SevenNet-0+D3(BJ) (machine-learned potential) gives ZnBeTe2 [P-4m2] an energy of mixing from ZnTe and BeTe in the F-43m structure of 26.24 meV/atom.